{"formula": "delafossite PdCoO2", "sg": "#166", "case": "biaxially strained by -0.8% in the (10-10) plane", "xc": "DFT-PBEsol", "electronic DOS in a window of about ±0.2 eV centered on the Fermi energy [states/eV per atom]": 0.152, "⟨vF⟩ [10⁵ m/s]": 5.598, "E_strained − E_unstrained [meV atom⁻¹]": 1.963, "⟨σ∥⟩ (tension positive) [GPa]": -3.914}
{"formula": "cubic tetranickel nitride", "sg": "#221", "xc": "DFT-HSE06", "remark": "doubtful: the cells may be in different spin or electronic states, so their differences needn't come from the stated change", "electronic DOS in a window of about ±0.2 eV centered on the Fermi energy [states/eV per atom]": 0.456, "degree of spin polarisation around EF [%]": -64.13, "max. atomic spin moment ms [Bohr magnetons]": 0.808}
{"formula": "hexagonal TiRu3", "sg": "#194", "xc": "DFT-PBEsol", "electronic DOS in a window of about ±0.2 eV centered on the Fermi energy [states/eV per atom]": 1.145, "isotropic shear modulus μ (Hill approximation) [GPa]": 97.19, "VRH Young's modulus [GPa]": 260.8, "elastic stiffness constant C11 [GPa]": 390.9, "elastic stiffness constant C12 [GPa]": 224.4, "elastic stiffness constant C13 [GPa]": 195.8}
{"formula": "tetragonal AgAuSn", "sg": "#107", "xc": "DFT-HSE06", "electronic DOS in a window of about ±0.2 eV centered on the Fermi energy [states/eV per atom]": 0.252, "⟨vF⟩ [10⁵ m/s]": 11.81}
{"formula": "rhombohedral IrRh", "sg": "#166", "xc": "TM", "electronic DOS in a window of about ±0.2 eV centered on the Fermi energy [states/eV per atom]": 1.138, "⟨vF⟩ [10⁵ m/s]": 6.089}
{"formula": "MgNi2Zn3", "sg": "P6/mmm", "xc": "DFT-r2SCAN", "electronic DOS in a window of about ±0.2 eV centered on the Fermi energy [states/eV per atom]": 0.399}
{"formula": "tetragonal Nb5TaSn2", "sg": "#115", "xc": "DFT-PBEsol", "electronic DOS in a window of about ±0.2 eV centered on the Fermi energy [states/eV per atom]": 1.229}
{"formula": "InSb", "sg": "I4/m", "case": "on the lattice of InBi", "xc": "TM", "remark": "doubtful", "electronic DOS in a window of about ±0.2 eV centered on the Fermi energy [states/eV per atom]": 0.502}
{"formula": "tetragonal CdNbNi2", "sg": "#123", "xc": "vdW-DF-C09", "electronic DOS in a window of about ±0.2 eV centered on the Fermi energy [states/eV per atom]": 0.700}
{"formula": "orthorhombic Pt2CuZn", "sg": "#47", "xc": "DFT-HSE06", "electronic DOS in a window of about ±0.2 eV centered on the Fermi energy [states/eV per atom]": 0.263, "⟨vF⟩ [10⁵ m/s]": 9.433, "isotropic shear modulus μ (Hill approximation) [GPa]": 62.74, "VRH Young's modulus [GPa]": 169.6, "Poisson's ratio (Hill)": 0.352, "polycrystalline longitudinal sound velocity [km/s]": 4.211}
{"formula": "hexagonal BaPt3Cu2", "sg": "#191", "xc": "DFT-HSE06", "electronic DOS in a window of about ±0.2 eV centered on the Fermi energy [states/eV per atom]": 0.215, "isotropic shear modulus μ (Hill approximation) [GPa]": 61.57, "VRH Young's modulus [GPa]": 159.4, "elastic stiffness constant C11 [GPa]": 216.3, "elastic stiffness constant C12 [GPa]": 91.14, "elastic stiffness constant C13 [GPa]": 79.25}
{"formula": "tetragonal AgCu2AsTe4", "sg": "#121", "case": "biaxially strained by +1.6% in the (001) plane", "xc": "r2SCAN+D3(BJ)", "electronic DOS in a window of about ±0.2 eV centered on the Fermi energy [states/eV per atom]": 0.179, "E_strained − E_unstrained [meV atom⁻¹]": 2.276, "⟨σ∥⟩ (tension positive) [GPa]": 0.845}